shorted metal-insulator-metal capacitor with IrAl(110) electrodes and a wurtzite AlN(0001) dielectric, 8 cation planes thick, CsCl-type IrAl strained to fit the film, abrupt single-domain model, polarized from bottom to top, with one N moved from the film's outermost layer into the electrode at the bottom interface, one per 83 Å², neutral cell; r2SCAN+rVV10 (remark: not checked against measurements; the electrode is strained by up to 5.8%; an electrode reconstructed; the defect may be spread over several sites); d(vacancy–nearest Ir) after relaxation 1.21 Å